crystal	symmetry	system	method	remark	longitudinal sound velocity v_l (polycrystalline) [km/s]	transverse sound velocity v_t of the polycrystalline aggregate [km/s]	Debye temperature derived from elastic moduli [K]
ScNbRuFe	#216	-	MACE-MPA-0 (machine-learned potential)	-	6.120	3.205	426.6
Cs₂AgRhF₆	#225	-	SevenNet-0 (machine-learned potential)	-	3.388	1.515	193.2
WMoRh2	Pmmm	-	PBEsol	-	6.156	3.446	469.9
MgTaF₆	#225	-	PET-OMat-S (machine-learned potential)	-	5.101	2.405	319.7
Mn5Ir	C2/m	-	PBEsol	not the ground state	6.415	3.686	545.8
In₄PN₂Sb	#6	-	PBEsol	-	4.218	2.052	247.5
TaTiMo₁₀	#2	-	PBEsol	-	6.260	3.318	443.1
Sc₂HfN₃	#71	-	PBEsol	-	7.910	4.878	716.4
La₂IrRh	#225	-	PET-OMat-S (machine-learned potential)	-	3.211	1.078	128.0
Lu₄C₃	#220	-	SevenNet-l3i5 (machine-learned potential)	-	3.636	1.458	195.6
LaNi₃Ag₂	#65	-	PBEsol	-	4.653	2.444	321.0
Mg₂Cd₂Hg₂TeS₅	#5	-	r2SCAN	-	3.866	1.782	201.2
Al3As2N	Cmc21	-	PBEsol	-	6.622	3.620	462.1
MnTlAl2	I4/mmm	-	PBEsol	not the ground state	3.805	1.873	246.4
Nb₆PdAu	#200	-	PBEsol	-	5.368	2.668	346.1
BeMgZn₂S₄	#111	-	LDA	-	6.185	3.221	409.2
HfZrMoCu	#216	-	PET-OMat-S (machine-learned potential)	-	4.618	2.376	303.2
Al3In2As5	Imm2	-	PBEsol	-	4.902	2.716	308.9
MgLu₃O	#221	-	LDA	-	4.227	2.521	309.6
LiScAuTl	#216	-	PET-OMat-S (machine-learned potential)	-	3.503	1.870	233.6
Ca4TaSbN6	C2	-	HSEsol+SOC	-	6.205	3.210	431.1
RuGaGe	F-43m	-	PET-OMat-S (machine-learned potential)	-	4.246	1.487	194.8
Au₄Te₂SeS	#8	-	PBEsol	-	2.505	1.019	119.1
rock salt sodium hydride	-	-	PET-OMAD-S (machine-learned potential)	-	5.680	3.551	485.8
CaIn2O4	Fd-3m	-	SevenNet-l3i5+D3(BJ) (machine-learned potential)	-	5.547	2.541	349.6
Cs₂KRbCa₄Sb₄	#107	-	LDA	-	3.011	1.572	155.2
Ca₄H₃F₅	#215	-	PBEsol	-	6.716	3.791	531.5
Mo₃As₂P	#155	-	r2SCAN	-	6.675	3.849	509.4
Mo₂VN₃	#38	-	PBEsol	-	8.919	5.148	806.2
RuTe₂ (ruthenium ditelluride)	#205	at 3 gigapascals	PET-OMAD-S (machine-learned potential)	-	5.008	2.866	342.2
Na₂Ag₂Cl₃Br	#123	-	PBEsol	-	3.593	1.719	206.4
Sr₂Zn₄AlGaGe₂	#38	-	PBEsol	doubtful: it relaxed to a cell whose proportions differ from the given one's by over 8%	4.591	2.757	336.3